crystal, space group, system, functional, remark, result
cubic SiC (silicon carbide), "F-43m, no. 216", "As replacing Si at the coherent twin interface with (111) twin plane, rotation twin, q = +1", HSE06 on r2SCAN geometries, not checked against measurements, "segregation energy (on the site nearest the fault plane, negative if bound, from the side of the polar fault on which the guest's energy is lower) 0.114 eV; segregation energy (on the lowest site near the fault, negative if bound, from the side of the polar fault on which the guest's energy is lower) -0.002 eV"
hexagonal Ru (ruthenium), "P6_3/mmc, no. 194", Cd_Ru at the unstable stacking fault along the 1/3[-12-10] slip path on (10-10), RPBE on r2SCAN geometries, not checked against measurements; the reference site may not be converged, "segregation energy (on the site nearest the fault plane, negative if bound) -0.698 eV"